| Compound | Case | Theory | Remark | Result |
|---|---|---|---|---|
| gaseous AsH2(NMe2)⁻ | doublet, anion of: (dimethylamino)arsine | ωB97X-D3(BJ) | the ion is at best metastable | centre-to-ligand As–H distance 1.523 Å; As–N interatomic distance 2.387 Å; H–As–H angle 94 deg; minimum bond angle θ(H–As–N) 83 deg; largest H–As–N bond angle 85 deg |
| gaseous AsH2(SMe)⁺ | doublet, cation of: (methanethiolato)arsine | ωB97X-D3(BJ) | - | centre-to-ligand As–H distance 1.509 Å; As–S interatomic distance 2.169 Å; H–As–H angle 102 deg; minimum bond angle θ(H–As–S) 98 deg; largest H–As–S bond angle 101 deg |
| gaseous AsH2(iPr)⁺ | doublet, cation of: isopropylarsine | ωB97X-D3(BJ) | - | centre-to-ligand As–H distance 1.502 Å; centre-to-ligand As–C distance 1.948 Å; minimum bond angle θ(C–As–H) 111 deg; largest C–As–H bond angle 113 deg; H–As–H angle 106 deg |
| gaseous AsH2Cl | - | PBE0-D3(BJ) | - | As-H bond length (central atom to ligand) 1.523 Å; As-Cl bond length (central atom to ligand) 2.188 Å; q(As) of the central atom, IAO 0.34 e; Bader partial charge on the As centre 1.01 e |
| gaseous AsH2I⁺ | doublet, cation of: iodoarsine | ωB97X-D3(BJ) | the ion may have a lower form | centre-to-ligand As–H distance 1.502 Å; As–I interatomic distance 2.401 Å; H–As–H angle 107 deg; angle subtended at As by H and I 108 deg |
| gaseous AsH⁻ | doublet, anion of: arsenic monohydride | ωB97X-D3(BJ) | - | As–H interatomic distance 1.540 Å |
| gaseous AsH2(OiPr)⁺ | doublet, cation of: isopropoxyarsine | ωB97X-D3(BJ) | the ion is at best metastable | centre-to-ligand As–H distance 1.511 Å; As–O interatomic distance 1.703 Å; H–As–H angle 109 deg; minimum bond angle θ(H–As–O) 101 deg; largest H–As–O bond angle 110 deg |
| gaseous AsH(vinyl)⁺ | singlet, cation of: hydrido(vinyl)arsenic | ωB97X-D3(BJ) | - | centre-to-ligand As–H distance 1.520 Å; centre-to-ligand As–C distance 1.843 Å; angle subtended at As by C and H 97 deg |
| gaseous AsH2(NMe2)⁺ | doublet, cation of: (dimethylamino)arsine | ωB97X-D3(BJ) | - | centre-to-ligand As–H distance 1.511 Å; As–N interatomic distance 1.871 Å; H–As–H angle 97 deg; angle subtended at As by H and N 94 deg |
| gaseous AsH2(NCO)⁻ | doublet, anion of: (isocyanato)arsine | ωB97X-D3(BJ) | - | centre-to-ligand As–H distance 1.518 Å; As–N interatomic distance 2.658 Å; H–As–H angle 92 deg; angle subtended at As by H and N 82 deg |
| gaseous AsH(OH)⁻ | singlet, anion of: hydrido(hydroxo)arsenic | ωB97X-D3(BJ) | - | centre-to-ligand As–H distance 1.545 Å; As–O interatomic distance 1.893 Å; angle subtended at As by H and O 96 deg |
| gaseous AsHF2⁺ | doublet, cation of: difluoroarsine | ωB97X-D3(BJ) | - | As–H interatomic distance 1.538 Å; centre-to-ligand As–F distance 1.662 Å; F–As–F angle 104 deg; angle subtended at As by F and H 107 deg |